Calculated properties

* In2O3 (Ia-3) with Ga on 6.25% of the In sites (1.9×10²¹ cm⁻³), periodic array of neutral dopants, site beside 6 O, at the undoped r2SCAN lattice, site symmetry -3: DFT-r2SCAN (remark: not checked against measurements; another form is close in energy, and other methods may prefer it) mean nearest-neighbor distance of Ga 2.050 Å, displacement of Ga from the lattice site 0.00 Å, mean nearest-neighbor distance of the replaced atom in the undoped host 2.183 Å, mean linear lattice strain if the cell were freed -0.531 %, linear lattice strain per dopant density -2.78 Å³, calculated change in the band gap from the dopants' lattice strain alone 0.090 eV
* 3C-SiC (F-43m) with Ga on 3.12% of the C sites (1.5×10²¹ cm⁻³), periodic array of neutral dopants, at the undoped r2SCAN lattice, site symmetry -43m: DFT-r2SCAN (remark: not checked against measurements) mean nearest-neighbor distance of Ga 2.162 Å, displacement of Ga from the lattice site 0.00 Å, magnetic moment per dopant 0.99 μB, mean nearest-neighbor distance of the replaced atom in the undoped host 1.887 Å